1. TaRuSi (Cmcm): GGA-PBEsol wavenumber of the lowest-lying optical phonon at the Brillouin zone centre (negative if imaginary) 80.65 1/cm
2. TaTi2Ru3 (P4/mmm): PET-OMAD-S (machine-learned potential) formation energy per atom -0.61 eV atom⁻¹
3. Hf2Ti2C (P-3m1), on the lattice of Hf2Ti2O: GGA-PBEsol (remark: without LO-TO splitting) ω_max(Γ) 613 1/cm
4. GaAlBSb3 (Imm2): HSEsol computed bandgap 0.59 eV
5. HfTiZnIn (P4mm): PBEsol+DMFT max. long-lived d moment (PM state) 0.516 μB, largest instantaneous d-shell magnetic moment 1.753 μB, mass enhancement m*/m 1.322
6. KNO2 (C2): SevenNet-0+D3(BJ) (machine-learned potential) bulk modulus 17 GPa
7. BaCdBO3F (P-6): r2SCAN+D3(BJ)-ATM V/N 14.8 Å³/atom
8. CaZrGeO5 (C2/c): HSE computed bandgap 5.69 eV
9. In3Te4 (R-3m), uniaxial [1-100] strain of +0.75%: BEEF-vdW DOS within ~0.2 eV of EF 0.246 states/eV per atom, strain energy per atom 0.279 meV per atom, uniaxial stress (tension positive) 0.322 GPa
10. ordered Sr0.75Ca0.25O (Cmmm): AM05 formation energy per atom -2.98 eV atom⁻¹
11. CaMgNb2B8 (Immm): HSE computed bandgap 0.00 eV
12. ordered CdSi0.5Ge0.5P0.5Sb0.5As (P1): GGA-PBEsol bulk modulus 62 GPa
13. Ba2BeN2 (I4/mmm), uniaxial [100] strain of +0.75%: HSE computed lowest direct bandgap 1.618 eV
14. TaNiAs (P-62m): MACE-MPA-0 (machine-learned potential) V/N 14.4 Å³/atom
15. CdAt2 (I-42d): r²SCAN static dielectric constant ε0 7.4
16. NbRu2Al (Fm-3m), +1% biaxial strain in the (001) plane: PET-OMat-S (machine-learned potential) wavenumber of the lowest-lying optical phonon at the Brillouin zone centre (negative if imaginary) 189.9 1/cm